First-principles data

Calculations on Cs$_{5}$SnBiP$_{2}$ [P2$_{1}$/c] with r2SCAN+rVV10 yield a density of 4.78 g/cm³, an energy above competing phases of 27 meV/atom and a cohesive energy of 2.41 eV/atom.